With r2SCAN, we obtain for MgRh2Sb (space group Fm-3m) (remark: the crystal is unstable) an energy of decomposition with loss of solid magnesium of 0.43 eV per Mg atom. With r2SCAN, we obtain for KMgBi (space group P4/nmm) an energy of decomposition with loss of solid magnesium of 0.91 eV per Mg atom and a mass of magnesium liberated in step 1 relative to initial sample mass of 8.9 %. With r2SCAN, we obtain for Mg3NbRh4 (space group Pmmm) (remark: the crystal is unstable) an energy of decomposition with loss of solid magnesium of 0.57 eV per Mg atom. Calculations on ordered Mg0.75Hg0.25Te (space group P-43m) with r2SCAN (remark: the crystal is unstable) yield an energy of decomposition with loss of solid magnesium of 2.05 eV per Mg atom. With r2SCAN, we obtain for Mg2Rh3Bi (space group P-3m1) (remark: the crystal is unstable) an energy of decomposition with loss of solid magnesium of 1.08 eV per Mg atom. Calculations on Mg4Rh3Ag (space group R-3m) with r2SCAN (remark: the crystal is unstable) yield an energy of decomposition with loss of solid magnesium of 0.66 eV per Mg atom.